LuAlO3 (I41/a) / HSE06 / calculated E_g (direct): 6.47 eV / density: 7.37 g/cm^3 / energy relative to the most stable decomposition products: 21 meV per atom; vs experiment: LuAlO3 (perovskite, Pnma): density 8.3 g/cm³ (single crystal, Ce-activated)